Simulation summary

## amorphous ternary oxide containing indium and zinc in a mole ratio of 1 to 5, O atom (bonded to 4 Zn; 2.92 Å from the defect) at an O vacancy holding one H (charge -1; as H on metal; the missing O was bonded to 4 Zn; nearest metals Zn at 1.7 Å, Zn at 1.8 Å, Zn at 1.9 Å, Zn at 2.1 Å and Zn at 3.2 Å)
r2SCAN results
remark: such values missed their lab check; a learned potential made the glass; it may ionize in a larger cell; metals trap two of the electrons, and in HSE06 such forms are almost never as stable as charge +1
electric quadrupole coupling constant C_Q of the O-17 nucleus: -1.40 MHz
quadrupole asymmetry parameter η: 0.79

## N vacancy near the interface of pseudomorphic Al0.5Ga0.5N on GaN(0001), 6.1 Å into the GaN from interface 2 (N-face (000-1) GaN against Al0.5Ga0.5N), site bonded to 4 Ga
r2SCAN results
remark: one site in one model; the same calculation in HSE06 missed its lab check
effective U for charge state +2: -0.04 eV
effective U for charge state +1: 2.54 eV
effective U for charge state 0: 0.15 eV

## Si-I, Au–Ga complex (Au_Si–Ga_Si), charge -1, spin 1/2, about Cs symmetry, nucleus: Si with 3 Si at 2.34 to 2.37 Å and 1 Ga at 2.39 Å, 4.49 Å from the atom with the most spin, mean of 2 alike
PBEsol on HSE06 geometries results
remark: the isotropic part lacks core polarization
isotropic hyperfine constant a(²⁹Si): -9.15 MHz
silicon-29 dipolar hyperfine coupling constant (A∥ − A_iso)/2: -3.06 MHz

## zinc-blende CdTe, substitutional Rh impurity at the Cd site (Rh_Cd)
HSE06 results
remark: a charge may not be stable
highest stable charge state: 1 e

## cubic AlRh [Pm-3m, No. 221], vacancy-assisted Li migration, substitutional on the Rh site, paired with V_Rh
PBEsol on r²SCAN geometries results
remark: not checked against measurements; an upper bound; activation energies built on it missed their lab check
migration energy for three-dimensional diffusion: 3.51 eV
highest saddle-point energy for solute jumps, relative to the most stable solute–vacancy pair: 1.88 eV

## (101)-oriented alpha-cristobalite SiO2 with 4.9 Q3 Si-OH surface sites per nm², band of the Si-O stretch of O bonded to Mg and Si (the higher in wavenumber of 2 such; one mode per cell) at the reacting site before the step Mg-O-H* + HfCl4 → Mg-O-HfCl3* + HCl (earlier: MgCp2 binds at O-H and loses Cp as CpH, then H2O replaces the grafted group's Cp with OH, releasing CpH), cell covering 1.6 square nanometres
r²SCAN+rVV10 results
remark: other bonds also changed, which the equation doesn't show
mean bond distance of the stretching bonds: 1.575 angstrom
Cartesian harmonic force constant k coupling the two atoms along their bond: 35.7 eV/Å²

## aqueous conversion of [Ce(H3SiO4)2(H2O)6]²⁺ (dodecahedral, singlet, ligand bound by 2 O, protonated at O ×6) to [Ce(H3SiO4)2(H2O)5]²⁺ (dodecahedral, singlet, ligand bound by 2 O and 1 OH, protonated at O ×5 and coordinated O), balanced by liquid water; ligand, in any protonation state: silicate
PBE0-D3(BJ)/SMD//B3LYP-D4 with no outer waters results
remark: not checked against measurements
Gibbs energy change under standard-state conditions at 25 °C: 9.7 kJ mol⁻¹

## amorphous ternary oxide containing gallium and zinc in a mole ratio of 1 to 5, O atom (bonded to 1 Ga and 2 Zn; to 1 Ga and 3 Zn without the defect; 2.91 Å from the defect) at an O vacancy (charge +2; the missing O was bonded to 4 Zn; nearest metals Zn at 1.9 Å, Zn at 2.0 Å, Zn at 2.3 Å, Zn at 2.4 Å and Ga at 2.9 Å)
r2SCAN results
remark: not checked against measurements; a learned potential made the glass; without the cell's charged background, about 0.2 eV higher per unit of positive charge; with the core hole its sign may differ
initial-state O 1s binding energy relative to the average for oxygen in the defect-free film: -0.13 eV
initial-state oxygen 1s core-electron binding energy minus that of the same atom without the defect: -0.59 eV

## CH2CHCHC* on Rh(100)
optB88-vdW//rev-vdW-DF2 results
remark: the same calculation in rev-vdW-DF2 missed its lab check
formation energy (reference species: CH4(g), H2(g)): 3.20 eV

## hexagonal Ta5N6 [P63/mcm, No. 193], substitutional Si impurity at the Ta site (Si_Ta), energetically preferred site among the inequivalent ones
r2SCAN results
remark: not checked against measurements; the ideal crystal is unstable in this method
heat of solution of silicon (references: bulk Si and bulk Ta): 1.98 eV

## oxidative addition of Si2H6 to Ru(cod)(CO)2 in the gas phase, giving Ru(SiH3)2(cod)(CO)2, cod: 1,5-cyclooctadiene
ωB97X-D3(BJ) results
molar reaction entropy ΔrS at T = 298 K and p = 1 bar: -193.5 J/(mol K)
ZPE contribution to the enthalpy of reaction: 15.5 kJ mol⁻¹

## amorphous multicomponent oxide with In, Ga and Zn cations in a mole ratio of 3:2:1, In atom (neighbours O at 2.07, 2.08, 2.15 and 2.26 Å; nearest metal Ga at 2.93 Å; 2.93 Å from the defect) at an O vacancy holding one H (charge 0; as H on metal; the missing O was bonded to 4 In; nearest metals In at 2.1 Å, In at 2.1 Å, In at 2.1 Å, In at 2.6 Å and In at 2.9 Å)
r2SCAN results
remark: a learned potential made the glass; it may ionize in a larger cell; this form is never the stable one in HSE06
s-channel spin population in the atom's projector augmented-wave sphere: 0.062 electrons
p-orbital spin population in the atom's PAW sphere: 0.067 electrons
l = 2 spin population in the atom's PAW augmentation sphere: 0.013 electrons

## amorphous ternary oxide containing gallium and zinc in a mole ratio of 5 to 1, Ga atom (neighbours O at 1.83, 1.84, 1.84 and 1.92 Å; nearest metal Ga at 2.81 Å; 3.63 Å from the defect) at interstitial H (charge +1; as a hydroxyl; nearest metals Ga at 2.3 Å, Ga at 2.4 Å, Ga at 2.7 Å, Ga at 2.9 Å and Ga at 3.0 Å)
r2SCAN results
remark: such values missed their lab check; a learned potential made the glass
⁷¹Ga quadrupolar coupling constant C_Q: 21.1 MHz
quadrupole asymmetry parameter η: 0.11

## cubic GaAs, Te–vacancy complex (Te_As–V_Ga), net spin moment: 1 μB for charge -1, 0 μB for charge -2
r2SCAN results
remark: depends on the cell's size
ΔQ (-1/-2): 1.96 amu^½ Å
maximum atomic displacement between charge states -1 and -2: 0.09 angstrom

## (Be, Ge)-codoped GaN in the rocksalt structure (12.5% and 12.5% of cation sites, respectively), relaxed lattice parameters and positions (zero stress), one Ga36Be6Ge6N48 SQS, no configurational averaging
r²SCAN+rVV10 results
effective CN of Ga: 5.7
d_mean(Ga), bond length: 2.092 angstrom
effective CN of Ge: 5.7
d_mean(Ge), bond length: 2.017 angstrom
effective CN of Be: 3.0
d_mean(Be), bond length: 1.707 angstrom

## reduced-density amorphous InGaZnO4 (ρ = 4.75 g cm⁻³), O atom (neighbours Ga at 1.88 Å (which has 4 O), In at 2.04 Å (4 O), In at 2.19 Å (4 O); 3.09 Å from the defect) at an O vacancy (charge +2; the missing O was bonded to 1 In, 1 Ga and 1 Zn; nearest metals In at 2.4 Å, Zn at 2.5 Å, Ga at 3.0 Å, Ga at 3.4 Å and Zn at 3.8 Å), broadening width 1 eV, energies corrected to reproduce the experimental peak in ZnO
r²SCAN with a full core hole results
remark: such values missed their lab check; a learned potential made the glass; includes a lasting rearrangement of the glass
O K-edge absorption threshold (taken at a cross-section of 0.25 Mb): 531.02 eV
center of mass of the O K-edge XAS spectrum between 528 and 548 eV: 538.13 eV
position of the 1st of 2 absorption peaks at the O K edge: 533.9 eV
energy of the 2nd of 2 maxima in the oxygen K-edge X-ray absorption spectrum: 540.7 eV

## H interstitial in 1:1:1 (In:Sn:Zn) amorphous In-Sn-Zn oxide, structure 1, 150 atoms per cell, EF = EC, μ = ½E(H2)
r2SCAN results
remark: a learned potential made the glass; the activation energy is too high, to judge by measurements on In-Ga-Zn oxides
E_f + Em (lowest formation energy, long-range migration barrier), q = +1: -0.16 eV

## outward migration of hydrogen at the Co/Si-terminated (110) surface of CoSi2, 9.9 H/nm² adlayer (8/cell), weakest-bound atom, 2.15–4.3 Å deep → subsurface ≤ 2.15 Å deep, most stable site of each range, rest on the surface
rev-vdW-DF2 results
remark: not checked against measurements
zero-point-exclusive overall barrier height: 0.24 eV
ZPE correction to Ea: -0.05 eV
attempt frequency at 300 °C: 8.6e+12 s⁻¹

## amorphous In-Ga-Zn oxide (In:Ga:Zn = 2:1:3), O atom (bonded to 2 In and 2 Zn; 3.42 Å from the defect) at interstitial H (charge -1; as a hydroxyl; nearest metals Zn at 2.5 Å, In at 2.7 Å, Zn at 2.7 Å, Zn at 2.8 Å and In at 3.1 Å)
r2SCAN results
remark: such values missed their lab check; a learned potential made the glass; metals trap two of the electrons, and in HSE06 such forms are almost never as stable as charge +1; includes a lasting rearrangement of the glass
electric quadrupole coupling constant C_Q of the O-17 nucleus: -3.61 MHz
quadrupole asymmetry parameter η: 0.52

## 1T-HfS2 [P-3m1, No. 164], interstitial Fe (Fe_i)
r²SCAN+rVV10 with HSE06 band edges results
remark: a lower state may be missing; less sure for a partly filled d or f shell
(2+/+) defect level above the top of the valence band: 1.13 eV
(2+/+) defect level below the bottom of the conduction band: 0.73 eV
(+/0) defect level above the top of the valence band: 1.38 eV
(+/0) defect level below the bottom of the conduction band: 0.48 eV

## aminated monoclinic HfO2(001) slab with 3.8 NH2 and 3.8 OH per nm², both in bridge sites, surface Hf atom (bonded to 5 O and N, and to N of the adsorbate; 1.1 Å below the adsorbate-free surface's top heavy atom) beside intact adsorbed Hf(NMe2)4, areal coverage of 0.95 per square nanometer
r²SCAN on r²SCAN+rVV10 geometries results
remark: the surface is metastable, as it has a lower form; at best metastable, as a reacted form is lower
ground-state partial charge on Hf from Bader analysis: 2.62 e

## 2H-WSe2, O–H complex (O_Se–H_i), 2H, expt. lattice, q = 0, defect point group C_3v
RPBE results
O–H bond length at the defect (72-site supercell, single k-point): 0.998 angstrom

## orthorhombic ZrSi2 [Cmcm, No. 63], (010) slab, C49 structure, axes c < a < b, 22.3 Å slab, with a stepped cut in a cell of 3.67 × 7.37 Å, on one of the slab's two faces, for the Zr atom 2.27 Å below the outermost atom
r2SCAN results
Bader effective charge Q: 1.41 e
d_min(Zr-Si): 2.697 angstrom

## ZrHfO4 [Pc, No. 7], La–W complex (La_Zr–W_Hf), polar orthorhombic phase, Hf and Zr in alternate (001) planes, charge -2, spin 3/2, about C1 symmetry, nucleus: Zr with 7 O at 2.05 to 2.25 Å, 3.38 Å from the atom with the most spin
r²SCAN on HSE06 geometries results
remark: not checked against measurements
⁹¹Zr quadrupole coupling constant CQ: -16.1 MHz

## reactant-side complex (gas-phase silylation, WOF4 + SiH2Cl2 → WO(SiHCl2)F3 + HF), calculated as a singlet
PW6B95-D3(BJ)//ωB97X-D3(BJ) results
remark: not checked against measurements
enthalpy minus the summed enthalpies of the isolated reactants, all at 298 K: -28.8 kJ mol⁻¹

## amorphous ternary oxide containing indium and gallium in a mole ratio of 1 to 5, O atom (neighbours Ga at 1.87 Å (which has 5 O), Ga at 1.88 Å (4 O), Ga at 1.96 Å (4 O); 2.87 Å from the defect) at an O vacancy (charge +2; the missing O was bonded to 2 In and 2 Ga; nearest metals Ga at 2.0 Å, In at 2.4 Å, In at 3.0 Å, Ga at 3.1 Å and In at 3.3 Å), broadening width 1 eV, energies corrected to reproduce the experimental peak in ZnO
LAK with a full core hole on r²SCAN geometries results
remark: not checked against measurements; a learned potential made the glass; includes a lasting rearrangement of the glass
oxygen K-edge photoabsorption cross section at peak 1 of 4: 0.85 Mb
X-ray absorption cross-section σ at the 2nd of 4 O K-edge peaks: 0.88 Mb
photoabsorption cross-section σ at the 3rd of 4 O K-edge peaks: 1.00 Mb
O K-edge XAS intensity at the top of peak 4 of 4 (as a cross section): 0.58 Mb

## HfAl [Cmcm], interstitial N next to a vacancy of Al, in a hole beside the vacant site
r²SCAN + defect scattering theory results
remark: not checked against measurements
orientationally averaged specific residual resistivity (dilute limit): 30.8 μΩ cm per at.%
dρ_0,a/dc (c → 0): 13.1 μΩ cm per at.%
specific residual resistivity along the b axis (dilute limit): 42.7 μΩ cm per at.%
specific residual resistivity along the c axis (dilute limit): 36.7 μΩ cm per at.%

## reaction Ni(tmeda)Cl2* + Al(N(CH3)2)2* → Ni(tmeda)Cl* + Al(N(CH3)2)2Cl* on Al-terminated Ni2Al3(10-11), tmeda: tetramethylethylenediamine
r²SCAN+rVV10//rev-vdW-DF2 results
remark: this method puts whole depositions too far uphill
surface reaction energy ΔE, each adsorbate in its own cell: -0.96 eV

## gaseous Ge(NMe2)4, name: tetrakis(dimethylamino)germane
binary-encounter-Bethe (BEB) theory on Hartree-Fock orbitals with an ωB97M-V threshold results
remark: this method missed its lab check
peak value of the total electron ionisation cross-section Q_ion: 34.1 Å²

## cubic Ag [Fm-3m, No. 225], Ca dissolved
optB86b-vdW on r²SCAN geometries results
remark: the same calculation in r2SCAN missed its lab check on differences between solutes
equilibrium Ea for diffusion via vacancies, from the ground-state site: 1.39 eV

## tetragonal HfSiO4 [I41/amd, No. 141], substitutional La impurity at the Hf site (La_Hf), charge +1, spin 1, about C1 symmetry, nucleus: O with 1 Si at 1.60 Å, 1 Hf at 2.12 Å and 1 La at 2.44 Å, 2.42 Å from the atom with the most spin
r²SCAN on HSE06 geometries results
remark: the defect's images may have set the spin's place
quadrupolar coupling constant χ of oxygen-17: 3.48 MHz
local spin population from Voronoi analysis: 0.100 electrons

## cubic C [Fd-3m, No. 227], Se on a lattice site (Se_C), charge +1, spin 1/2, about Cs symmetry, nucleus: C with 4 C at 1.52 to 1.57 Å, 2.45 Å from the atom with the most spin, mean of 2 alike
r²SCAN on HSE06 geometries results
local spin population from Voronoi analysis: 0.022 electrons